DFT results

- delta-WN in P-6m2, -0.5% biaxial strain in the (11-20) plane: DFT-PBEsol strain perpendicular to the (11-20) plane 0.376 %
- Ni3AgIn6 in P3m1, -1.2% biaxial strain in the (11-20) plane: DFT-PBEsol strain perpendicular to the (11-20) plane 1.053 %
- ZrTiVN3 in P3m1, biaxial ε_∥ = -1%, (11-20) plane: DFT-PBEsol strain perpendicular to the (11-20) plane 0.784 %
- InB2P3 in R3, biaxial ε_∥ = +1%, (11-20) plane: DFT-PBE strain perpendicular to the (11-20) plane -0.536 %
- SnSi4C5 in R3m, +2.4% biaxial strain in the (11-20) plane: DFT-PBEsol strain perpendicular to the (11-20) plane -0.789 %
- Au2CuInSn in P3m1, biaxial ε_∥ = -3%, (11-20) plane: DFT-r2SCAN strain perpendicular to the (11-20) plane 4.402 %
- WMoPt3Al7 in P312, biaxial ε_∥ = -4.5%, (11-20) plane: DFT-r2SCAN strain perpendicular to the (11-20) plane 5.290 %
- paraelectric lithium metaniobate in R-3c, biaxial ε_∥ = -2%, (11-20) plane: DFT-PBE strain perpendicular to the (11-20) plane 1.203 %
- In2GaAlSb4 in P3m1, biaxial ε_∥ = -1.2%, (11-20) plane: DFT-PBE strain perpendicular to the (11-20) plane 0.846 %
- Li16Nb2N8O in R-3, biaxial ε_∥ = +0.75%, (11-20) plane: DFT-PBE strain perpendicular to the (11-20) plane -0.436 %
- ZrBeSi in P63/mmc, biaxial ε_∥ = -2%, (11-20) plane: DFT-PBEsol strain perpendicular to the (11-20) plane 0.867 %
- TiNbVN3 in P3m1, biaxial ε_∥ = -0.8%, (11-20) plane: DFT-PBE strain perpendicular to the (11-20) plane 0.444 %
- Ag5HgSbO6 in P-31c, -3.6% biaxial strain in the (11-20) plane: DFT-PBE strain perpendicular to the (11-20) plane 5.138 %
- hcp Cu in P63/mmc, +2.4% biaxial strain in the (11-20) plane: DFT-PBEsol strain perpendicular to the (11-20) plane -2.172 %
- lanthanum yttriate in P3m1, biaxial ε_∥ = -1.2%, (11-20) plane: DFT-PBE strain perpendicular to the (11-20) plane 1.242 %
- W3Mn3Pt2 in P-6m2, biaxial ε_∥ = +3%, (11-20) plane: DFT-PBEsol strain perpendicular to the (11-20) plane -2.313 %
- Mg2In2O5 in P63/mmc, biaxial ε_∥ = -2%, (11-20) plane: DFT-r2SCAN strain perpendicular to the (11-20) plane 2.248 %
- InGaN2 in P3m1, biaxial ε_∥ = -3%, (11-20) plane: DFT-PBE strain perpendicular to the (11-20) plane 2.620 %
- YLuO3 in P3m1, biaxial ε_∥ = +2%, (11-20) plane: DFT-PBE strain perpendicular to the (11-20) plane -1.819 %
- h-magnesium monoxide, biaxial ε_∥ = -2.4%, (11-20) plane: DFT-PBE strain perpendicular to the (11-20) plane 2.771 %
- rhombohedral Pb3P2O8, biaxial ε_∥ = +3%, (11-20) plane: rev-vdW-DF2 strain perpendicular to the (11-20) plane -2.470 %
- 211 MAX phase Nb2AlC, biaxial ε_∥ = -3%, (11-20) plane: DFT-PBE strain perpendicular to the (11-20) plane 2.354 %
- HfTiMoN3 in P3m1, -4.5% biaxial strain in the (11-20) plane: DFT-PBEsol strain perpendicular to the (11-20) plane 7.081 %
- SiO2 in P6322, -0.75% biaxial strain in the (11-20) plane: DFT-PBE strain perpendicular to the (11-20) plane 0.166 %